Compound  Symmetry  System  Method  Substitution energy [eV]
stannite Cu2ZnGeS4  I-42m  Ir substituting for Zn, 1 in 4  DFT (PBEsol)  2.51
SnAg2Te3  Cc  Se_Te center (site 3 of 3), substituted fraction x = 1/18  DFT (PBEsol)  -0.18